Q: What does DFT-r2SCAN give for tetragonal RuIr₂ in I4/mmm?
A: The resistivity times mean free path, ρλ (in the basal plane) is 4.146 10⁻¹⁶ Ω m² and the resistivity times mean free path, ρλ (along c) is 5.869 10⁻¹⁶ Ω m².

Task: estimate the BLYP result for monoclinic ZrTaMoSi₆ in P2.
Answer: density of states within about 0.2 eV of the Fermi level 0.329 states/eV per atom

Task: estimate the DFT-r2SCAN result for tetragonal MgBeSi₂As₄ in I4̄.
Answer: lattice constant a 5.577 Å, lattice constant c 10.88 Å, density 3.819 g/cm³ and mean distance to the nearest neighbour 2.355 Å

Q: What does DFT-PBEsol give for hexagonal Ba₂Zn₂SnAs in P6̄m2?
A: The elastic constant C33 is 55.97 GPa, the elastic constant C44 is 27.97 GPa, the Drude plasma energy (mean over directions) is 3.236 eV, the Drude plasma energy (in the basal plane) is 3.891 eV, the Drude plasma energy (along c) is 1.069 eV and the resistivity times mean free path, ρλ (mean over directions) is 18.66 10⁻¹⁶ Ω m².

Q: What does DFT-r2SCAN give for tetragonal gallium sesquitelluride in I4₁md ((001) biaxial strain, ε = -1.5%)?
A: The lattice constant a is 7.631 Å, the lattice constant c is 11.99 Å, the density is 4.968 g/cm³, the mean distance to the nearest neighbour is 2.595 Å, the shortest distance from Te to its first shell of neighbours is 2.571 Å and the longest distance from Te to its first shell of neighbours is 2.669 Å.
Experimentally, unstrained Ga2Te3 (zinc blende, F-43m) has a density of 5.57 g/cm³.

Q: What does DFT-r2SCAN give for chalcopyrite zinc silicon nitride (remark: without LO-TO splitting)?
A: The highest zone-center phonon frequency is 894 cm-1.

Q: What does DFT-HSE06 give for Li3AgBr2 in I4/mmm?
A: The calculated smallest direct gap is 0.483 eV.

Q: What does DFT-HSE06 give for cubic CaZn₂In in Fm3̄m (remark: doubtful: it includes the strain energy of another functional's geometry)?
A: The formation energy is -0.2 eV/atom.

Task: estimate the DFT-PBEsol result for cubic Sr₂ScSbO₆ in Fm3̄m.
Answer: volume 13 Å³/atom

Task: estimate the DFT-HSE06 result for monoclinic CsVOCl₄ in C2.
Answer: calculated band gap 2.7 eV

Q: What does DFT (LDA) give for trigonal AlBNP in P3m1 ((0001) biaxial strain, ε = -1.5%)?
A: The calculated band gap is 1.1 eV.

Task: estimate the DFT-r2SCAN result for rhombohedral Nb₂GaP in R3̄m.
Answer: density of states within about 0.2 eV of the Fermi level 0.564 states/eV per atom, mean Fermi velocity 4.330 10⁵ m/s, Drude plasma energy (mean over directions) 4.552 eV, Drude plasma energy (in the basal plane) 4.497 eV, Drude plasma energy (along c) 4.660 eV and resistivity times mean free path, ρλ (mean over directions) 11.08 10⁻¹⁶ Ω m²